Calculated properties

* AlZr2NbO8 (I-4), -3% uniaxial strain along [001], other dimensions held: PBEsol energy relative to the unstrained cell 11.32 meV/atom, uniaxial stress, positive in tension -11.37 GPa
* Ni$_2$GaBi (Pmc2$_1$, orthorhombic), -1.2% [001] uniaxial strain: PET-MAD-S 1.6 (machine-learned potential) volume 16.3 Å³ per atom
* Na$_2$AgBi$_3$S$_6$ (C2/m, monoclinic), +1% (001) biaxial strain: PBE electron effective mass 0.24 electron masses
* CrCuSeTe (P3m1, trigonal), uniaxial [0001] strain of +1.6%, laterally clamped: PBEsol density of states within about 0.2 eV of the Fermi level 0.276 states/eV per atom, mean Fermi velocity 3.284 10⁵ m/s, spin polarisation near the Fermi level 69.58 %, largest spin moment on one atom 2.950 μB, energy relative to the unstrained cell 1.204 meV/atom